Simulation summary

[scalar-relativistic CCSD(T)] fluorine–rubidium neutral-atom pair in isolation, lowest-lying state found, measured from the free-atom dissociation limit (remark: not checked against measurements): interaction energy ΔE_int at 0.45 Å = 938.6 eV, interaction energy ΔE_int at 0.5 Å = 700.3 eV, interaction energy ΔE_int at 0.6 Å = 409.5 eV, interaction energy ΔE_int at 0.7 Å = 240.5 eV, interaction energy ΔE_int at 0.8 Å = 140.4 eV, interaction energy ΔE_int at 0.9 Å = 82.98 eV
[scalar-relativistic LDA] an isolated pair of neutral Cu and Sn atoms, lowest electronic state found, relative to the separate atoms (remark: not checked against measurements): interaction energy ΔE_int at 0.3 Å = 8966.6 eV, interaction energy ΔE_int at 0.35 Å = 6014.4 eV, interaction energy ΔE_int at 0.4 Å = 4202.6 eV, interaction energy ΔE_int at 0.45 Å = 3019.3 eV, interaction energy ΔE_int at 0.5 Å = 2151.9 eV, interaction energy ΔE_int at 0.6 Å = 1144.9 eV